Calculated properties

Crystal & Symmetry & System & Theory & Remark & Result \\
\hline
Ni3Si & No. 221 & Zn diffusing by the vacancy mechanism, substituting for Ni, as a complex with a vacant Ni site & r2SCAN & - & q_Bader(Zn) at the transition state 0.23 e; transition-state zinc magnetic moment 0 μB; relaxation volume at the saddle point 1.8 Å^3; shortest Zn–Ni separation in the transition-state geometry 2.32 Å; shortest Zn–Si separation in the transition-state geometry 2.55 Å \\
fluorinated wurtzite ZnO(10-10), with 11.9 F per nm² & - & surface Zn atom (bonded to 2 F and 2 O, and to Cl of the adsorbate; 1.3 Å below the adsorbate-free surface's top heavy atom) beside reacted TiCl4 (split into Cl3Ti (on F, O and Zn) and Cl (on Zn)), coverage 0.75 per nm² & r2SCAN on r2SCAN+rVV10 geometries & the surface is metastable, as it has a lower form; other products may be lower & ground-state q_Bader(Zn) 1.38 e; final-state Bader charge of Zn, including the core-hole charge 1.96 e \\
NbSi2 & P6222 & Zn on Si's site & r2SCAN & - & Bader charge on Zn -0.09 e; magnetic moment on the Zn atom 0 μB; trace of the relaxation volume tensor 2.7 Å^3; nearest Zn–Si separation 2.55 Å; nearest Zn–Nb separation 2.67 Å \\
V2N & P-31m & Zn migration by the interstitial mechanism & r2SCAN & - & q_Bader(Zn) at the transition state -0.37 e; transition-state zinc magnetic moment 0 μB; relaxation volume at the saddle point 13.3 Å^3; shortest Zn–V separation in the transition-state geometry 2.13 Å; shortest Zn–N separation in the transition-state geometry 2.50 Å \\
zinc-blende ZnS & - & P atom occupying a S lattice site, charge state -1 & r2SCAN & - & average partial charge from Bader analysis of 4 zinc atoms 2.3 Å away from the defect center 0.81 e; average partial charge from Bader analysis of 12 sulfur atoms 3.8 Å away from the defect center -0.94 e \\
GaAs & - & N–Zn complex (N_As–Zn_Ga), charge -1, atom: Zn with 1 N at 2.12 Å and 3 As at 2.51 Å, part of the defect & r2SCAN & - & Zn Bader charge q (ground state) 0.73 e \\
ZnSe & - & vacancy–H complex (V_Se–H_i), charge +1, atom: Zn with 1 H at 1.78 Å and 3 Se at 2.45 to 2.55 Å, 1.8 Å from the defect & r2SCAN & - & Zn Bader charge q (ground state) 0.81 e; Δq_Bader(Zn) relative to the pristine bulk 0.01 e \\
monoclinic Ga2O3 & - & F–Zn complex (F_O–Zn_Ga), charge 0, on the O site with 3 Ga at 1.84 to 1.94 Å and the Ga site with 4 O at 1.84 to 1.87 Å, atom: Zn with 3 O at 1.87 to 1.90 Å and 1 F at 2.09 Å, part of the defect & r2SCAN & - & Zn Bader charge q (ground state) 1.32 e \\
amorphous InGaZnO4 with 6.9 OH per nm² & - & surface Zn atom (bonded to 4 O; 2.5 Å below the adsorbate-free surface's top heavy atom) beside the adsorbed product of the step O-HfCl3* + H2O → O-HfCl2(OH)* + HCl (earlier: HfCl4 binds at O-H and loses Cl as HCl), coverage 0.86 per nm² & r2SCAN on r2SCAN+rVV10 geometries & one small patch, and a learned potential made the glass; the surface is metastable, as it has a lower form; the product may have lower forms & ground-state q_Bader(Zn) 1.30 e; final-state Bader charge of Zn, including the core-hole charge 1.90 e \\